Simulation summary

4H-SiC (P63mc), P on C's site next to Sc on Si's site, 4H polytype, charge +1, spin 1/2, on the quasi-cubic site of C and the quasi-cubic site of Si, about Cs symmetry, nucleus: Sc with 4 C at 2.07 to 2.37 Å and 1 P at 2.43 Å, part of the defect, 2.14 Å from the atom with the most spin by PBEsol on HSE06 geometries (remark: not checked against measurements) -> quadrupole coupling eQVzz/h of ⁴⁵Sc 13.7 MHz